* supported Zn_3 cluster on 1L PtSe2 (1T polytype), lowest-energy isomer identified, without surface reaction: DFT-PBEsol (remark: the same calculation in r2SCAN+rVV10 missed its lab check) island binding energy per atom with respect to well-separated adatoms (> 0 if bound) 0.18 eV, E_(N−1) + E1 − EN (adsorbed clusters and isolated adatom) 0.31 eV, E_f/atom, referenced to the bulk metal 1.04 eV, Eb = (E_slab + n E_atom − E_cluster/slab)/n 0.54 eV